DFT results

PBE gives Ni2OS (R-3m, rhombohedral) a magnetic moment per atom of 0.00 μB/atom. PBE+U predicts that Ba2O6VW (Fm-3m, cubic) has a magnetic moment per atom of 0.00 μB/atom. HSE06 predicts that LiMn2Se4 (Fd-3m) has a magnetic moment per atom of 1.00 μB/atom. PBEsol predicts that AsMnZn (P4/nmm, tetragonal) has a magnetic moment per atom of 0.00 μB/atom. PBE+U predicts that CsF5FeNi (Imma, orthorhombic) has a magnetic moment per atom of 0.25 μB/atom. PBEsol gives Co2Pt2Zr (I4/mmm, tetragonal) a magnetic moment per atom of 0.63 μB/atom. r2SCAN gives Co2F7Li (C2/c, monoclinic) a magnetic moment per atom of 0.00 μB/atom. PBE gives BiO3V (P4mm, tetragonal) (with the lattice vectors of BiNiO3) a magnetic moment per atom of 0.38 μB/atom. optB88-vdW gives Ca2O4Rh (Cmce, orthorhombic) a magnetic moment per atom of 0.11 μB/atom. r2SCAN gives Li2Mn6HgO12 (P-3) a magnetic moment per atom of 0.99 μB/atom. rSCAN gives rhombohedral bismuth ferrite (under uniaxial strain of +3% in the [0001] direction, other dimensions fixed) (remark: not the ground state) a magnetic moment per atom of 1.00 μB/atom. Measurements on BiFeO3 (perovskite) find a saturation moment per atom of 0.01 μB (in a saturating field, 5 K, weak ferromagnetism of canted antiferromagnet, epitaxial film, SQUID magnetometry). PBE gives Ce2LuO6Sc (P3m1, trigonal) a magnetic moment per atom of 0.20 μB/atom.